## amorphous InGaZnO_x (In/Ga/Zn molar ratio 1/3/2), Ga atom (bonded to 4 O; 3.88 Å from the defect) at interstitial H (charge +1; as a hydroxyl; nearest metals Ga at 2.5 Å, Zn at 2.7 Å, In at 2.8 Å, Ga at 3.4 Å and Ga at 3.4 Å)
HSE06 on r²SCAN geometries results
remark: such values missed their lab check; a learned potential made the glass
⁷¹Ga QCC (C_Q): 15.7 MHz

## gas-phase ligand exchange Ru(CH3)Cp(CO)2 + AlH3 → RuH(CH3)(CO)2 + AlH2Cp
ωB97X-D3(BJ) results
molar entropy of the transition structure for elementary step 2 of 2 on the singlet PES relative to the separated reactants (298 K, 1 bar): -139.3 J/(mol K)
ΔZPE‡ relative to separated reactants (singlet path, step 2 of 2): 8.1 kJ/mol